When HfTiSe₂Te₂ (P-3m1) (+1.5% uniaxial strain along [11-20]) is calculated with HSE06+D3(BJ), the density of states N(E) averaged over approximately EF ± 0.2 eV is 0.285 states/eV per atom, the E_strained − E_unstrained is 1.803 meV/atom and the uniaxial stress σ (positive in tension) is 1.585 GPa.

We ran r2SCAN meta-GGA on rock salt molybdenum mononitride and found that its density of states N(E) averaged over approximately EF ± 0.4 eV is 0.824 states/eV per atom and its highest zone-center phonon frequency of the computed cell is 378.0 1/cm.

We ran HSE06 hybrid DFT on Cd₂Pb₂ZnSe₅ (R3m) and found that its calculated minimum vertical band gap is 1.643 eV.

We ran DFT-LDA on Sc₂PSe (P4/mmm) (remark: without LO-TO splitting) and found that its highest phonon wavenumber at q = 0 (without LO–TO splitting) is 321 1/cm.

We ran r²SCAN+SOC on Ir3Si2Al (P4/mmm) and found that its calculated energy gap is 0.00 eV.

When PdNiIn₂ (P4/mmm) is calculated with PET-OMat-S (machine-learned potential), the bulk elastic modulus is 109 GPa.

When CsVOBrCl₃ (P1) (-2% biaxial strain in the (100) plane) is calculated with r2SCAN meta-GGA, the E_strained − E_unstrained is 1.112 meV/atom and the mean in-plane stress σ∥ (positive = tensile) is -0.325 GPa.

When Cs₂GeCl₅I (I4mm) is calculated with PET-MAD-S 1.6+D3(BJ) (machine-learned potential), the average volume per atom is 31.7 Å^3/atom.

When YSc₂Ga₂N₅ (R-3m) is calculated with DFT-LDA, the calculated energy gap is 0.85 eV.

We ran DFT-LDA on FePdCu₂ (P4mm) (+2% uniaxial strain along [100], other dimensions held) and found that its density of states N(E) averaged over approximately EF ± 0.2 eV is 0.669 states/eV per atom, its average electron speed at the Fermi level is 3.871 10⁵ m/s, its spin polarization P close to the Fermi level is -47.43 % and its largest local magnetic moment (spin contribution) is 2.697 Bohr magnetons.

When LiHfIrGe (F-43m) is calculated with PET-MAD-S 1.6+D3(BJ) (machine-learned potential), the average volume per atom is 15.0 Å^3/atom.

When AlAsS₄ (I-4) is calculated with PET-OMAD-S+D3(BJ) (machine-learned potential) (remark: doubtful: it relaxed to a cell whose proportions differ from the given one's by over 8%), the average volume per atom is 21.2 Å^3/atom.

We ran DFT (PBEsol) on Zr₈Pd (I4/mmm) and found that its bulk elastic modulus is 105 GPa.

When ordered Ga₀.₂Al₀.₈Sb (I-4m2) is calculated with DFT (PBEsol), the bulk elastic modulus is 53 GPa.

When Si₅C₃Ge₂ (I-4m2) (+0.8% biaxial strain in the (001) plane) is calculated with PET-OMAD-S (machine-learned potential), the lowest optical-branch frequency at the BZ center (negative for an imaginary mode) is 44.26 1/cm.

When V₂MoO₈ (Cmm2) (-1.5% uniaxial strain along [010]) is calculated with GW (G0W0@HSE06), the calculated minimum vertical band gap is 3.134 eV.

We ran HSE06 hybrid DFT on thortveitite-type Ca2As2O7 (C2/m) and found that its calculated minimum vertical band gap is 5.702 eV.

We ran DFT (PBEsol) on CsZn₄BiAs₂ (P4/mmm) (at 0.5 GPa) and found that its average volume per atom is 24.0 Å^3/atom.

We ran MACE-MPA-0 (machine-learned potential) on Sc₂GaAlN₄ (I-4) (+2.4% biaxial strain in the (001) plane) and found that its E_strained − E_unstrained is 4.713 meV/atom and its mean in-plane stress σ∥ (positive = tensile) is 2.154 GPa.

When CuAu-type NbIr is calculated with DFT-LDA, the density of states N(E) averaged over approximately EF ± 0.2 eV is 0.789 states/eV per atom and the average electron speed at the Fermi level is 6.377 10⁵ m/s.

We ran r²SCAN+D3(BJ) on PtSSe (C2/m) (+2.4% biaxial strain in the (100) plane) and found that its calculated energy gap is 0.67 eV.

When Ca₃MgCu₂ (P4/mmm) (+1% biaxial strain in the (100) plane, other dimensions held) is calculated with HSE06 hybrid DFT, the density of states N(E) averaged over approximately EF ± 0.2 eV is 0.673 states/eV per atom.

When Cs5CuO2Te (P4/mmm) (at 0.5 GPa) is calculated with r²SCAN+D3(BJ)-ATM, the calculated energy gap is 0.97 eV.

When PtPdAg₄ (Pmmm) is calculated with HSE06 hybrid DFT, the lowest optical-branch frequency at the BZ center (negative for an imaginary mode) is 46.88 1/cm.

When LiRuO₃ (P2₁/m) is calculated with HSE06 hybrid DFT (remark: doubtful: it includes the strain energy of another functional's geometry), the formation energy is -1.12 eV per atom.

We ran r²SCAN+D4 on In₃Ga₂P₂Sb₃ (R3m) (+1% uniaxial strain along [0001]) and found that its E_strained − E_unstrained is 0.895 meV/atom and its uniaxial stress σ (positive in tension) is 1.001 GPa.

When Au₃Ag (Cmmm) is calculated with r2SCAN meta-GGA, the density of states N(E) averaged over approximately EF ± 0.2 eV is 0.281 states/eV per atom, the average electron speed at the Fermi level is 12.56 10⁵ m/s, the unscreened plasma energy averaged over polarisation directions is 8.701 eV and the directionally averaged resistivity–mean free path product is 9.063 10⁻¹⁶ Ω m².

We ran r2SCAN meta-GGA on KSnSeS₂ (P1) and found that its CBM effective mass is 0.67 m_0.

We ran PET-OMat-S (machine-learned potential) on Ta4Nb3W (P4/mmm) and found that its average volume per atom is 18.0 Å^3/atom.

When RbTlCuAuI₄ (C2) (+0.5% uniaxial strain along [100]) is calculated with HSE06 hybrid DFT, the lowest optical-branch frequency at the BZ center (negative for an imaginary mode) is 18.88 1/cm.

When InGa2Al (R-3m) is calculated with mBEEF, the density of states N(E) averaged over approximately EF ± 0.2 eV is 0.400 states/eV per atom and the average electron speed at the Fermi level is 12.03 10⁵ m/s.

We ran HSE06 hybrid DFT on Bi₂ScAlO₆ (R3) (+1.5% biaxial strain in the (0001) plane) and found that its calculated minimum vertical band gap is 4.190 eV.